formula, symmetry, case, theory, remark, result
gas-phase reaction BMe2(nBu) → BHMe2 + C4H8, -, C4H8: 1-butene, transition-state theory on CCSD(T)//PBE0-D3(BJ), not checked against measurements, log10[k∞(200 °C)/s⁻¹] -2.5; log10[k∞(300 °C)/s⁻¹] 0.1; log10[k∞(400 °C)/s⁻¹] 2.0
"oxygen vacancy, low-density amorphous InGaZnO4, 5.53 g/cc", -, "168-atom supercell, sample 3", HSE06, a learned potential made the glass; not checked against measurements; the RPA puts such levels lower in energy, "(+2/0) charge transition level below the conduction band minimum, between the most stable site of each charge state -0.06 eV"
(0001) surface of 4H-SiC with every top-layer Si atom terminated by a single OH, -, "O atom (bonded to O of the surface; accepting 2 H bonds from O) of adsorbed atomic O, surface coverage 1.02 nm⁻²", r2SCAN on r2SCAN+rVV10 geometries, "an idealized termination; at best metastable, as a reacted form is lower; less sure, as electrons probably drifted into a level that the hole pulls down", q_Bader(O) with the core hole (hole charge included) -0.23 e; gain in QTAIM electron population of the adsorbate due to the core hole (exaggerates the charge transfer) 0.72
the gas-phase dissociative ionization e⁻ + In(MeCp)Me → InMe⁺ + MeCp + 2 e⁻, -, -, B2GP-PLYP-D3(BJ)//ωB97X-D3(BJ), not checked against measurements, minimum energy thermochemically required for the reaction at 0 K 8.51 eV
MoCl4 adsorbed on Mo(110), -, -, optB88-vdW//rev-vdW-DF2, "the same calculation in rev-vdW-DF2 missed its lab check on binding energies; some starts fell apart, so it may be short-lived", "ΔG of adsorption at 200 °C and a pressure of 10 Pa, harmonic adsorbate model -4.20 eV; ΔG of adsorption at 300 °C and a pressure of 10 Pa, harmonic adsorbate model -3.91 eV; ΔG of adsorption at 400 °C and a pressure of 10 Pa, harmonic adsorbate model -3.63 eV"
single Mn adatom on the Ir(111) surface, -, -, PBEsol, the same calculation in r2SCAN+rVV10 missed its lab check on barriers, hopping barrier along the easiest diffusion direction 0.213 eV
Bi(OH)4⁻ (aq), -, "singlet, see-saw structure", ωB97M-V/SMD//B3LYP-D4 with no outer waters, -, intrinsic atomic orbital (IAO) charge of the Bi atom 1.65 e; mean IAO partial charge on the OH ligands -0.66 e; maximum hydrogen IAO charge 0.374 e
molybdenite (MoS2), P63/mmc, "C atom occupying a S lattice site (CS), 2H polytype, at the measured lattice, charge -2, atom: S with 3 Mo at 2.42 Å and 1 C at 2.76 Å, 2.8 Å from the defect", PBEsol ΔSCF on r2SCAN geometries, "such values missed their lab check, which had only other elements", ΔE_B(S 2p) relative to the perfect crystal -1.08 eV
Mo(NH)Cl2* + H* → Mo(NH)Cl* + HCl* on the Mo/N-terminated β-Mo2N(001) surface, -, -, harmonic transition-state theory on optB88-vdW//rev-vdW-DF2, "the same calculation in rev-vdW-DF2 missed its lab check on barriers; the saddle is only one stage's, and another may be higher; DFT didn't follow the whole path", "log10 of the forward rate constant in site⁻¹ s⁻¹ at 200 °C and unit coverages -12.8; log10 of the forward rate constant in site⁻¹ s⁻¹ at 300 °C and unit coverages -8.3; log10 of the forward rate constant in site⁻¹ s⁻¹ at 400 °C and unit coverages -5.1; log10 of the reverse rate constant in s⁻¹ at 300 °C, per site at unit coverages 4.9"
elementary step CH3C(O)CHC(CH2)O* → CH3CCHC(CH2)O* + O* at the Al/Co-terminated (110) surface of CoAl, -, -, optB88-vdW//rev-vdW-DF2, the same calculation in rev-vdW-DF2 missed its lab check; the program warned about an electronic state, transition-state energy relative to the adsorbed reactant 0.71 eV
silicon nitride wet-etch step in which H2O cleaves the Si-N bond of the model cluster SiF3-NHSiH3 in aqueous solution, -, "associative pathway in pure water, 3 extra explicit H2O", r2SCAN-D4/SMD//B3LYP-D4, this method missed its lab check, "ΔG(separated reactants → reactant complex) at 25 °C 15.4 kJ mol⁻¹; relative Gibbs energy of TS1 (Si-O formation, 25 °C, separated reactants taken as zero) 23.8 kJ mol⁻¹; ΔG of the first intermediate (adduct) vs. separated reactants at 25 °C -3.3 kJ mol⁻¹; relative Gibbs energy of the adduct INT2 (25 °C, separated reactants as zero) 2.5 kJ mol⁻¹; G(TS3, H transfer) − G(isolated reactants) at 25 °C -0.5 kJ mol⁻¹; Int3 adduct free energy vs. free reactants (25 °C) -22.7 kJ mol⁻¹"
clean Cu(111), -, "reaction Zr(NMe2)4 → C8H23N4Zr* + H* (by C-H scission; Zr(NMe2)4 = tetrakis(dimethylamido)zirconium) at a full inhibitor layer of butanethiol (bound by BuSH → C4H9S* + ½ H2; 6.1 per nm²), surface cell area 1.48 nm², p = 10 Pa", transition-state theory on r2SCAN+rVV10, "not checked against measurements; a surface atom is drawn up, over an unknown barrier; from a constrained structure, not a true saddle; the final products' energy is unknown; with estimated vibrations", "log10(net TOF / s⁻¹) at 150 °C, without competing reactions -37.6; log10(net TOF / s⁻¹) at 250 °C, without competing reactions -31.3; log10(net TOF / s⁻¹) at 350 °C, without competing reactions -26.9"